* orthorhombic CsErZnSe$_3$ [Cmcm, orthorhombic], 300 K: r²SCAN+rVV10 median speed of heat-carrying phonons along the lowest-κ direction 1.1 km/s, κ-weighted median phonon lifetime for transport along the least conductive direction 16 ps